crystal & symmetry & method & remark & top zone-centre optical mode [cm-1] \\
\hline
orthorhombic Mn$_5$Zn & Cmmm, no. 65 & PET-OMat-S (machine-learned potential) & without LO-TO splitting & 278 \\